crystal & symmetry & system & theory & remark & result \\
\hline
monoclinic FrPbSb & C2/m, no. 12 & Bi at the Sb position, 1 of 12 replaced & r2SCAN meta-GGA & - & substitutional energy 0.19 eV \\
tetragonal Mn₃B₂ & P4/mbm, no. 127 & - & HISS & - & density of states within about 0.2 eV of the Fermi energy 0.318 states/eV per atom; electron spin polarization in an energy window around E_F -18.60 %; max. atomic spin moment m_s 3.396 μB \\
Y2SiSe & R-3m & (11-20) surface, 12.1 Å film & r2SCAN meta-GGA & - & surface formation energy 1.33 J/m² \\
SrNiGe2 & Cmcm & (001) surface, 4.2 Å film & PBEsol+DMFT & - & largest persistent d-electron local moment in the paramagnet 0.092 μB; largest instantaneous d-shell magnetic moment 0.986 μB; effective mass enhancement 1.144 \\
MgV2O5 & Cmcm & Cd substituting for V, 8.33% Cd & r2SCAN meta-GGA & - & total spin magnetic moment of the cell 9 μB; max. atomic spin moment m_s 1.003 μB \\
Ca7Pd2Au2 & Imm2 & - & MACE-MPA-0 (machine-learned potential) & without LO-TO splitting & top zone-centre optical mode 182 cm⁻¹ \\
hexagonal NiCu(101̄0) surface & P6₃/mmc, no. 194 & slab thickness = 4.3 Å & DFT (PBEsol) & - & density of states within about 0.2 eV of the Fermi energy 1.208 states/eV per atom; electron spin polarization in an energy window around E_F -58.71 %; max. atomic spin moment m_s 0.476 μB \\
orthorhombic RhPt₃ & Fmmm, no. 69 & - & MACE-MPA-0 (machine-learned potential) & - & elastic modulus C44 94.74 GPa; Poisson's ratio ν_H in the Hill approximation 0.364; longitudinal wave speed c_L in a polycrystal 4.304 km s⁻¹; transverse acoustic velocity v_T in polycrystalline form 1.992 km s⁻¹; Θ_D (elastic) 269.2 K \\
ZrW2O8 & - & S substituting for O (1-fold site) in a sheet, 1 in 24 & HSE06 hybrid DFT & - & lattice parameter along the a axis 5.907 angstrom; vertical distance between the top and bottom atoms 7.353 angstrom; average nearest-neighbor distance at the doped site 2.117 angstrom; change in the in-plane area per atom -0.112 % \\
monoclinic Ti₄CoNiAl₅ & Pm, no. 6 & - & r2SCAN meta-GGA & - & mean atomic volume 15.3 Å³/atom \\
TiNi2Si3 & I4/mmm & (101) surface, 11.0 Å film & HSE06 hybrid DFT & - & vacuum work function 4.43 eV \\
lime (CaO) & - & Si at the O position, 1 of 16 replaced & HSE06 hybrid DFT & - & computed energy gap between occupied and unoccupied states 0.000 eV; total spin magnetic moment of the cell 2 μB; max. atomic spin moment m_s 0.529 μB \\
half-Heusler ZrPdGe(1 1 0) surface & F4̄3m, no. 216 & slab thickness = 6.5 Å & LAK & - & vacuum work function 4.08 eV \\
tetragonal Sc₂PdAu(1 1 0) surface & P4/mmm, no. 123 & slab thickness = 7.0 Å & MACE-MPA-0 (machine-learned potential) & - & surface formation energy 1.01 J/m² \\
SnSiO4 & P63mc & - & DFT-LDA & doubtful: it includes the strain energy of another functional's geometry & ΔH_mix relative to SiO₂ (P63/mmc) and SnO₂ (P63/mmc) 16.73 meV/atom \\
WCo4NiSi9 & R3m & neutral Si vacancy (site 2 of 9), 45-atom cell, from the pure elements & optB88-vdW & doubtful: it includes the strain energy of another functional's geometry & defect formation energy 1.75 eV \\